Computed values

[r²SCAN+rVV10 shifted to the HSE06 gap] Na2Sc2ThTe6 (C2/m): refractive index at long wavelengths = 2.77, electronic permittivity = 7.67, refractive index at 589 nm = 3.38, birefringence at long wavelengths = 0.313, birefringence at 589 nm = 0.744, onset of direct absorption at 1 per μm = 2.30 eV
[r²SCAN] ordered Sr0.5Ca0.5NiAs (P-3m1, trigonal): colour CIELAB (L*) = 70, colour CIELAB (a*) = -4, colour CIELAB (b*) = 8, colour CIELAB (C*) = 9
[r²SCAN] GeSbTi (P4/nmm, tetragonal), 121Sb Mössbauer spectrum: isomer shift against InSb (Sb) = -0.05 mm/s, quadrupole coupling (Sb) = -3.25 mm/s, field gradient Vzz (Sb) = 7.41 ×10²¹ V/m², field gradient's asymmetry (Sb) = 0.00
[r²SCAN] As4La3Pd7 (C2/m, monoclinic): electrons per atom (filled shells, La 5d) = 2.0, band centre from the Fermi level (filled shells, La 5d) = -2.94 eV, electrons per atom (filled shells, La 4f) = 0.2, band centre from the Fermi level (filled shells, La 4f) = -2.04 eV, electrons per atom (filled shells, Pd 4d) = 9.3, band centre from the Fermi level (filled shells, Pd 4d) = -3.07 eV
[r²SCAN+rVV10] Cl8Pb2SnSr (Pmmm, orthorhombic): nearest neighbours (Sn–Cl) = 2.98 Å, nearest neighbours (Pb–Cl) = 3.00 Å, nearest neighbours (Sr–Cl) = 3.00 Å
[r²SCAN] Bi2CaO9P2 (Pnma, orthorhombic): volume = 14.1 Å³/atom
[r²SCAN] Al3Hf4N3Ti2 (C2/c, monoclinic): field gradient Vzz (Ti) = 1.03 ×10²¹ V/m², field gradient's asymmetry (Ti) = 0.26, quadrupole coupling size (Ti) = 6.16 MHz, highest NQR line (Ti) = 1.31 MHz
[r²SCAN+rVV10] AsNa3Sb2Sr2Yb (Amm2, orthorhombic): field gradient Vzz (Sr) = 4.46 ×10²¹ V/m², field gradient's asymmetry (Sr) = 0.21, quadrupole coupling size (Sr) = 32.9 MHz, highest NQR line (Sr) = 5.46 MHz, field gradient Vzz (Sb) = -1.17 ×10²¹ V/m², field gradient's asymmetry (Sb) = 0.89